Simulation summary

alpha-uranium disilicide by DFT (r2SCAN) (remark: the magnetic order is undecided) => largest atom-resolved magnetic moment 2.15 μB, magnetization 0.00 T, magnitude of the spin polarisation of the Fermi-level density of states 0.00 %, energy of the lowest non-ferromagnetic order relative to the ferromagnetic state -2 meV per magnetic atom
SnZrO$_{4}$ (#47), temperature: 300 by hybrid DFT (HSE06) => lattice part of the thermal conductivity parallel to c at room temperature (Boltzmann transport theory, HSE06 hybrid DFT) 32.28 W m-1 K-1
MnAl2O4 spinel (Fd-3m) by r2SCAN+U => density 4.15 g/cm3, E$_{hull}$ (compound itself excluded from the hull) -35 meV per atom [experiment: density = 4.04 g/cm³ (spinel, X-ray density)]
NbTiCN (#160) by DFT (r2SCAN) => density 6.65 g/cm3, atomisation energy per atom 7.11 eV per atom, total DOS at the Fermi energy 0.385 per eV per atom
V3P2S (P63/mmc) by DFT (r2SCAN) => largest atom-resolved magnetic moment 1.39 μB, magnetization 0.00 T, magnitude of the spin polarisation of the Fermi-level density of states 0.00 %, energy of the lowest non-ferromagnetic order relative to the ferromagnetic state -84 meV per magnetic atom
ZnLaSb$_{2}$ (#14), (0 0 1) facet by r2SCAN+rVV10 => γ$_{surf}$ 0.70 J/m^2
Al$_{2}$Ru$_{2}$LaB (#123) by r2SCAN, with independent particles => extinction coefficient κ of the film at a wavelength of 365 nm 2.09, film n at 365 nm 2.70
Mg$_{11}$Bi$_{2}$Ba$_{2}$Tl$_{2}$F$_{34}$ (#2) by DFT (r2SCAN) => heat of formation -3.52 eV per atom
Pd$_{2}$P$_{3}$S (#15), wavelength: 630, thickness: 500, diameter: 5, bias: 0, gap: HSE06, bands: semilocal by HSE06, with r2SCAN's spin-orbit correction => theoretical photodiode band gap 1.47 eV
Na$_{3}$Se$_{4}$ (#6) by Meep, on r2SCAN+rVV10 with the gap of HSE06 => WGP ER (λ = 193 nm) 41.6 dB, transmittance of the wire-grid polariser at a wavelength of 193 nm 28 %
Sr4CdSi7 (C2) by DFT (r2SCAN) => theoretical energy band gap 0.00 eV
Y$_{3}$CaO$_{2}$N$_{2}$ (#166) by r2SCAN, from the optical spectrum => plasma frequency of the conduction electrons 3.67 eV
beryllium titanate (#148) by r2SCANh => static dielectric constant ε$_{0}$ 19.3
zinc germanium dinitride (#115) by DD-r2SCANH with spin-orbit coupling => theoretical energy band gap 2.86 eV [experiment: ZnGeN2 (Pna21): band gap = 3.4 eV (photoluminescence)]
GaPbSbO$_{6}$ (#102) by DFT (r2SCAN) => theoretical energy band gap 0.75 eV
Ni$_{4}$CoFe$_{3}$ (#123) by DFT (r2SCAN) => density 8.71 g/cm3, E$_{hull}$ (compound itself excluded from the hull) 49 meV per atom, atomisation energy per atom 4.75 eV per atom, total DOS at the Fermi energy 0.61 per eV per atom